First-principles data

Compound, System, Functional, Remark, Transition level above valence band of amorphous Al2O3 (+2/0) [eV]
missing O atom near the interface of amorphous Al₂O₃ with amorphous SiO₂, 5.2 Å into the amorphous Al2O3 from interface 1, HSE, one site in one model; the glass itself may hold the carrier; includes a wider rearrangement of the stack; the carrier is trapped on other atoms nearby; a lower structure may be missing; this method missed its lab check, 4.47